[GGA-PBEsol] FeCo₆Pt (#123), +1.5% biaxial strain in the (110) plane: net moment = 1.61 μB/atom